Formula  Symmetry  Functional  Result
PbSc2GeO6  R3  MACE-MPA-0 (machine-learned potential)  c44 47.92 GPa; Poisson's ratio from the Hill-averaged bulk and shear moduli 0.325; polycrystalline longitudinal sound velocity 5.872 km s⁻¹; transverse elastic wave velocity in the polycrystal 2.989 km s⁻¹; θD from elastic constants 427.4 K
CaAgSCl  R-3m  rVV10  computed Eg^dir 1.637 eV